Simulation summary

1. near-interface O vacancy with 2 N substituted for 2 O beside it, for amorphous Al$_2$O$_3$ on amorphous InGaZn$_4$O$_7$, 0.1 Å into the amorphous Al2O3 from interface 1: HSE06 (remark: one site in one model; a metastable level; involves a charge at which two N have bonded as N2 or its anion; the defect moves or rebonds away from this site; includes a wider rearrangement of the stack; this method missed its lab check) Fermi level above the amorphous InGaZn$_4$O$_7$ VBM at which charge states +3 and +2 have equal formation energy 1.99 eV
2. N on O's site near the interface of amorphous HfO2 on amorphous InGaZn4O7, 2.9 Å into the amorphous InGaZn4O7 from interface 2, at a site bonded to 1 Ga + 3 Zn: HSE06 (remark: one site in one model; a metastable level; the glass itself may hold the carrier; this method missed its lab check) Fermi level above the amorphous InGaZn$_4$O$_7$ VBM at which charge states 0 and -1 have equal formation energy 1.76 eV, E$_c$ − E(0/-1), amorphous InGaZn$_4$O$_7$ 0.71 eV, Fermi level above the amorphous HfO$_2$ VBM at which charge states 0 and -1 have equal formation energy 1.79 eV, E$_c$ − E(0/-1), amorphous HfO$_2$ 3.76 eV